Computed values

r2SCAN run on GaPtSi (F-43m), point defect Si_Ga⁰, 48-atom supercell (remark: doubtful) finished: density of states within about 0.4 eV of the Fermi energy = 0.358 states/eV per atom
r2SCAN+rVV10 run on WMnPd14 (P4/mmm), neutral W-on-Pd antisite (site 3 of 5), 32-atom cell finished: density of states within about 0.4 eV of the Fermi energy = 0.778 states/eV per atom, near-E_F spin polarization = 0.44 %, total spin moment m_s of the cell = 8.364 μ_B, maximum atom-resolved spin moment = 4.225 μ_B
r2SCAN run on MgSrC4 (C2/m) finished: formation energy = 0.02 eV atom⁻¹
r2SCAN run on PbBa2B6O12 (R-3) finished: lattice parameter along the a axis = 7.230 Å, length of lattice vector c = 18.67 Å
PBEsol run on MoNa4N2S2 (P-1) finished: V/N = 20.1 A^3/atom
r2SCAN run on Ca2Au3Zn6 (P-62m), (10-10) surface, 19.8 Å film finished: workfunction = 3.72 eV
HSE06 run on NdSeF (P4/nmm), (100) slab, 4.0 Å thin film finished: maximum atom-resolved spin moment = 2.848 μ_B
r2SCAN+rVV10 run on SrSc4Ni5 (P4/mmm), (110) surface, 4.5 Å film finished: density of states within about 0.2 eV of the Fermi energy = 0.767 states/eV per atom
MACE-MPA-0 (machine-learned potential) run on VInCsCl6 (P312) (remark: not the ground state) finished: second-order elastic constant C44 = 4.24 GPa, ν (Hill average) = 0.309, polycrystalline P-wave velocity = 2.812 km s⁻¹, transverse sound velocity v_t of the polycrystalline aggregate = 1.479 km s⁻¹, Debye temperature from elastic wave velocities = 152.2 K
HSE06 run on InAlN2 (R3m) finished: calculated largest gap near E_F = 1.628 eV, calculated HOMO-LUMO gap = 1.628 eV [experimental value: Al0.5In0.5N (alloy, wurtzite, P63mc): optical gap 2.56 eV (film, sputtered on sapphire, degenerate n-type 10^20-10^21 cm-3, Burstein-Moss shifted)]
PET-MAD-S 1.6 (machine-learned potential) run on MoRbTeO6 (P312) finished: second-order elastic constant C44 = 12.26 GPa, ν (Hill average) = 0.327, polycrystalline P-wave velocity = 4.221 km s⁻¹, transverse sound velocity v_t of the polycrystalline aggregate = 2.139 km s⁻¹, Debye temperature from elastic wave velocities = 277.2 K
SOGGA run on BiCuSr (R3m), (11-20) slab, 9.1 Å thin film finished: ionisation energy = 3.37 eV
HSE12s run on GaInZn2Sr (I4mm), (100) slab, 4.4 Å thin film finished: workfunction = 3.42 eV
r2SCAN run on CoFCl (P21/m), two-dimensional crystal, N = 2 layers finished: E_vac − E_CBM = 5.06 eV
r2SCAN run on Ag2YLa (Fm-3m), (110) slab, 10.4 Å thin film finished: ⟨d_NN⟩ = 3.047 Å, slab thickness d between the centres of the outermost atoms = 8.355 Å, closest atom–atom distance = 3.013 Å
r2SCAN run on Sn3Br2I4 (P-3m1) (remark: doubtful: it includes the strain energy of another functional's geometry) finished: formation energy = -0.76 eV atom⁻¹
r2SCAN run on Bi2Sb2Ga2Te9, point defect Sn_Sb in a sheet, 1/4 substitution finished: workfunction = 4.98 eV
SG4 run on Pd2CaGeSi (I4mm), point defect Al_Si, 1/5 substitution finished: density of states within about 0.4 eV of the Fermi energy = 0.516 states/eV per atom
HSE06 run on Ru6MoW (P-3m1), (0001) slab, 8.6 Å thin film finished: calculated band gap E_g = 0.00 eV
AM05 run on SrMgZnGe2 (I-4m2), (100) surface, 4.4 Å film finished: workfunction = 2.20 eV
mBEEF run on Pt4Se3SO16 (Imm2) (remark: doubtful: it includes the strain energy of another functional's geometry) finished: formation energy = -0.66 eV atom⁻¹
PBEsol+DMFT run on Al2IrRu3Ta2 (P4mm), point defect V_Ta⁰ (8-fold site), 32-atom supercell finished: largest local d moment surviving at long times in the paramagnet = 0.055 μ_B, largest instantaneous d-electron local moment = 1.463 μ_B
SevenNet-l3i5 (machine-learned potential) run on Ta5WMo4 (P4/mmm), (110) surface, 4.5 Å film finished: γ_surf = 2.26 J/m^2
r2SCAN+D3(BJ) run on Ga8TeSe3S4 (Pm), neutral Te-on-Se antisite (site 2 of 3), 32-atom cell, from the pure elements finished: formation energy E_f = 0.72 eV